First-principles data

r2SCAN meta-GGA run on K2Ba2Pt3 (space group No. 199) finished: cell volume per atom = 30.6 Å³/atom